DFT results

GGA-PBEsol run on Na2O (Pn-3m), in the Ag2O lattice finished: mean nearest-neighbour distance = 2.039 Å, Na-site bond length averaged over the 2 nearest neighbours = 2.039 Å
r²SCAN run on Cu2ZnSnS4 (I-4), +3% biaxial strain in the (001) plane, other dimensions held finished: mean nearest-neighbour distance = 2.371 Å, shortest Sn nearest-neighbour distance = 2.471 Å, maximum distance from Sn to its first-shell neighbors = 2.471 Å
GGA-PBE run on InGaS3 (R3c), (0001) plane strained biaxially by +1.6% (remark: doubtful) finished: mean nearest-neighbour distance = 2.454 Å, shortest S nearest-neighbour distance = 2.415 Å
LDA run on SnPbSTe (R3m), in the HgPbSTe lattice finished: mean nearest-neighbour distance = 2.747 Å, Sn-site bond length averaged over the 3 nearest neighbours = 2.623 Å
GGA-PBEsol run on PtNi3Si4 (Pm), (001) in-plane biaxial strain of +1.5%, no out-of-plane cell relaxation finished: mean nearest-neighbour distance = 2.320 Å, shortest Ni nearest-neighbour distance = 2.261 Å, maximum distance from Ni to its first-shell neighbors = 2.778 Å
GGA-PBE run on Ge, free-standing 2D crystal finished: mean nearest-neighbour distance = 2.377 Å, thickness t measured between outermost atomic centres = 0.000 Å, length of lattice vector a = 4.116 Å, Ge-site bond length averaged over the 3 nearest neighbours = 2.377 Å
LDA run on Al4TeSe2S, sheet finished: mean nearest-neighbour distance = 2.410 Å, thickness t measured between outermost atomic centres = 5.121 Å, length of lattice vector a = 3.740 Å, length of lattice vector b = 6.433 Å, Al-site bond length averaged over the 4 nearest neighbours = 2.478 Å
GGA-PBEsol run on NaLi2Sc3N3Cl3 (Cm), (010) in-plane biaxial strain of +2.4%, no out-of-plane cell relaxation finished: mean nearest-neighbour distance = 2.298 Å, shortest Li nearest-neighbour distance = 2.220 Å, maximum distance from Li to its first-shell neighbors = 2.301 Å